Computed values

When In3GaO6 (Cmc21) (at 12 GPa) is calculated with DFT (PBEsol), the volume is 11.2 Å³/atom.